We ran r²SCAN-D4/SMD//B3LYP-D4 on the H₃PO₄-promoted aqueous-phase hydrolysis of the Si-N linkage in the Si(NH₂)₃-NHBH₂ cluster representing SiBN (3 additional explicit water molecules, 1 M etchant, associative mechanism) (remark: this method missed its lab check; the change with temperature is unreliable; probably overstates the barrier, as another protonated group would leave first; ωB97M-V's Si-N barriers are far below those from measured etch rates) and found that its log10 of the reaction rate per bond in 1/s from the Eyring equation at 80 °C with 1 M etchant is -1.0 and its log10 of the reaction rate per bond in 1/s from the Eyring equation at 160 °C with 1 M etchant is 1.7. When HF attack on a Si(OH)F₂-OSiH₃ cluster representing SiO₂ with Si–O bond rupture in aqueous medium (associative path, 1 extra explicit water, 1 M etchant) is calculated with r²SCAN-D4/SMD//B3LYP-D4 (remark: this method missed its lab check; the change with temperature is unreliable), the log10 of the reaction rate per bond in 1/s from the Eyring equation at 80 °C with 1 M etchant is 5.3. We ran r²SCAN-D4/SMD//B3LYP-D4 on the aqueous cleavage of the Si-Si bond of Si(SiH3)F2-SiH3 (a cluster model of silicon) by HF2⁻ with NH4⁺ (3 further explicit waters, etchant at 1 mol/L, its parts already together, associative path) (remark: this method missed its lab check; the change with temperature is unreliable; rough, as its top isn't a saddle; B3LYP-D4 and ωB97M-V disagree, so the saddle may be misplaced) and found that its base-10 logarithm of the per-bond Eyring rate in s⁻¹ at 80 °C and a pre-associated etchant concentration of 1 mol L⁻¹ is 2.0. We ran PBE0-D3(BJ)/SMD//B3LYP-D4 on Si–Ge bond cleavage in Si(GeH₃)(OH)₂-GeH₃ (a cluster model of SiGe) by F⁻ in aqueous solution (6 additional explicit water molecules, 1 M etchant, associative mechanism) (remark: this method missed its lab check; the change with temperature is unreliable; ωB97M-V's barriers for Ge and SiGe are far above those from measured etch rates) and found that its log10 of the reaction rate per bond in 1/s from the Eyring equation at 80 °C with 1 M etchant is 5.9. We ran ωB97M-V/C-PCM//B3LYP-D4 on the cleavage of the Zn–O bond in the Zn(OH)(H₂O)₂–OGa(OH)₂(H₂O) cluster (a model of In, Ga, Zn or Sn oxide, e.g. IGZO or ITO) by aqueous HF₂⁻ (with 3 extra explicit water molecules and 1 M etchant, route where the new group first attaches to the metal) (remark: this method missed its lab check; the change with temperature is unreliable; another path, with a much lower barrier, may be taken instead; rough, as its top isn't a saddle; the metal has fewer neighbors than in many solids, so may react far more easily than its film; the metal may hold too few waters; ωB97M-V's barriers on metals are below measured ones; forms with a further bridge, which can be much lower, were left out) and found that its log10 of the reaction rate per bond in 1/s from the Eyring equation at 80 °C with 1 M etchant is 9.1. When the Si-C bond-breaking step in wet etching of low-k SiCOH (modeled by the Si(CH₃)(OH)₂-CH₃ cluster) by aqueous HF₂⁻ (3 additional explicit water molecules, 1 M etchant, associative mechanism) is calculated with r²SCAN-D4/SMD//B3LYP-D4 (remark: this method missed its lab check; the change with temperature is unreliable), the log10 of the reaction rate per bond in 1/s from the Eyring equation at 80 °C with 1 M etchant is -9.7. When the aqueous cleavage of the Si-N bond of Si(NHSiH3)(OH)2-NHSiH3 (a cluster model of silicon nitride) by HF with HCl (3 further explicit waters, etchant at 1 mol/L, its parts already together, associative path) is calculated with PBE0-D3(BJ)/SMD//B3LYP-D4 (remark: this method missed its lab check; the change with temperature is unreliable; ωB97M-V's Si-N barriers are far below those from measured etch rates), the base-10 logarithm of the per-bond Eyring rate in s⁻¹ at 80 °C and a pre-associated etchant concentration of 1 mol L⁻¹ is 7.0. We ran r²SCAN-D4/SMD//B3LYP-D4 on the Ge–Ge bond-breaking reaction between water and GeH₂(OH)-GeH₃ (a cluster representing germanium) under aqueous conditions with NH₃ as the assisting species (3 additional explicit water molecules, 1 M etchant, associative mechanism) (remark: this method missed its lab check; the change with temperature is unreliable; ωB97M-V's barriers for Ge and SiGe are far above those from measured etch rates) and found that its log10 of the reaction rate per bond in 1/s from the Eyring equation at 80 °C with 1 M etchant is -3.3. When the aqueous oxidation of the Si-Si bond of SiH(NH2)2-SiH3 (a cluster model of silicon-rich nitride) by peracetic acid (with 3 extra water molecules treated explicitly, 1 mol L⁻¹ etchant, oxidation via a multistep mechanism) is calculated with r²SCAN-D4/SMD//B3LYP-D4 (remark: this method missed its lab check; the change with temperature is unreliable), the log10 of the reaction rate per bond in 1/s from the Eyring equation at 80 °C with 1 M etchant is 7.4. We ran ωB97M-V/C-PCM//B3LYP-D4 on the aqueous cleavage of the Si-N bond of Si(OH)3-NHSiH3 (a cluster model of silicon nitride) by OH⁻ (6 further explicit waters, etchant at 1 mol/L, associative path) (remark: this method missed its lab check; the change with temperature is unreliable; ωB97M-V's Si-N barriers are far below those from measured etch rates) and found that its log10 of the reaction rate per bond in 1/s from the Eyring equation at 80 °C with 1 M etchant is 3.3. When the cleavage of the Si-H bond of SiH₂(CH₃)-H (a cluster model of hydrogen-rich SiC or SiCO) by HF₂⁻ in aqueous solution (3 additional explicit water molecules, 1 M etchant, associative mechanism) is calculated with LC-ωPBE-D3(BJ)/SMD//B3LYP-D4 (remark: this method missed its lab check; the change with temperature is unreliable), the log10 of the reaction rate per bond in 1/s from the Eyring equation at 80 °C with 1 M etchant is -0.8. We ran DLPNO-CCSD(T)/CBS//B3LYP-D4 plus ωB97M-V/SMD solvation on the aqueous cleavage of the Si-C bond of Si(OH)3-CH3 (a cluster model of a low-k organosilicate) by F⁻ (4 further explicit waters, etchant at 1 mol/L, associative path) (remark: this method missed its lab check; the change with temperature is unreliable) and found that its log10 of the reaction rate per bond in 1/s from the Eyring equation at 80 °C with 1 M etchant is -12.7. We ran ωB97M-V/C-PCM//B3LYP-D4 on the reaction GeH(OH)₂-GeH₃ + NH₂O⁻ (Ge-Ge cleavage, aqueous, Ge cluster model) (3 additional explicit water molecules, 1 M etchant, associative mechanism) (remark: this method missed its lab check; the change with temperature is unreliable; ωB97M-V's barriers for Ge and SiGe are far above those from measured etch rates) and found that its log10 of the reaction rate per bond in 1/s from the Eyring equation at 80 °C with 1 M etchant is 3.6. We ran LC-ωPBE-D3(BJ)/SMD//B3LYP-D4 on the wet-etch step in which HF and H₃O⁺ in water jointly break the Hf-O bond of the HfO₂ cluster model Hf(OH)F₂-OHf(OH)₃ (with 3 extra waters treated explicitly, 1 mol L⁻¹ preassembled etchant, metal first coordinates the incoming group) (remark: this method missed its lab check; the change with temperature is unreliable; the metal has fewer neighbors than in many solids, so may react far more easily than its film; the metal may hold too few waters; ωB97M-V's barriers on metals are below measured ones; forms with a further bridge, which can be much lower, were left out) and found that its base-10 logarithm of the per-bond Eyring rate in s⁻¹ at 80 °C and a pre-associated etchant concentration of 1 mol L⁻¹ is 3.8. When OH⁻ attack, with N(CH₃)₄⁺, on the Si-Si bond of Si(OH)F-Si in water, at an edge site of a ten-atom Si cluster capped with H that models a Si(100) surface (3 additional explicit water molecules, 1 M preassociated etchant, associative pathway) is calculated with LC-ωPBE-D3(BJ)/SMD//B3LYP-D4 (remark: this method missed its lab check; the change with temperature is unreliable), the base-10 logarithm of the per-bond Eyring rate in s⁻¹ at 80 °C and a pre-associated etchant concentration of 1 mol L⁻¹ is 4.2. We ran ωB97M-V/C-PCM//B3LYP-D4 on the SiH(SiH₃)₂-H + H₂O₂ reaction (aqueous Si-H oxidation, cluster model of Si) (no further explicit waters, etchant at 1 mol/L, one-step oxidation) (remark: this method missed its lab check; the change with temperature is unreliable) and found that its log10 of the reaction rate per bond in 1/s from the Eyring equation at 80 °C with 1 M etchant is -14.4.